[DFT-LDA] LiCS2 (space group P2_1/c, #14): formation energy = -0.5 eV/atom